Compound  System  Theory  Remark  Result
layered hexagonal polymorph of Al<sub>0.75</sub>Sc<sub>0.25</sub>N (kept unbuckled) with magnesium on 18.8% of the metal sites and 6.25% of the nitrogen sites vacant for charge balance  fully relaxed, single Al<sub>27</sub>Sc<sub>12</sub>Mg<sub>9</sub>N<sub>45</sub> SQS  r2SCAN+rVV10  -  volume per cation site 22.14 Å^3; axial ratio c/a 1.244
1,3-dimethylimidazol-2-ylidene adsorbed on dried amorphous SiO2, with strained, exposed Si and 1.4 free OH per nm²  molecularly adsorbed at 0.69 per nm²  ωB97M-V//r2SCAN+rVV10  the same calculation in r2SCAN+rVV10 missed its lab check; one small patch, and a learned potential made the glass; the surface is metastable, as it has a lower form  electronic adsorption energy ΔE<sub>ads</sub>, exothermic negative -2.81 eV